First-principles data

HSE06 ΔSCF gives a Ge atom (bonded to 1 Si at 2.50 Å and 2 Ge at 2.54 to 2.56 Å; 0.0 Å from the defect's centre; 0.1 Å into the Si0.25Ge0.75 from the interface) at a Ge dangling bond (backed by two Ge and one Si) (charge -1; 0.1 Å into the Si0.25Ge0.75 from the interface) in a stack of unstrained Si0.25Ge0.75(001) with an overlayer of SiO2 (remark: atoms' shifts narrowly missed their lab check; one small model of the interface; the alloy is an ordered stand-in) a core-level Ge 2p binding-energy shift (relative to the mean line inside the Si0.25Ge0.75 without the defect) of -1.19 eV. r2SCAN ΔSCF gives copper at the silicon position in zinc blende SiGe (an ordered alloy, charge -1, atom: Ge with 1 Cu at 2.31 Å and 3 Si at 2.37 to 2.41 Å, 2.3 Å from the defect) (remark: such values missed their lab check; the ground state's spin is unsure; one k-point can split like atoms by about 0.3 eV) a core-level Ge 2p binding-energy shift (relative to the perfect crystal) of -1.00 eV, an initial-state part of the Ge 2p shift (relative to the perfect crystal) of -0.90 eV and a final-state (screening) part of the Ge 2p shift (relative to the perfect crystal) of -0.10 eV.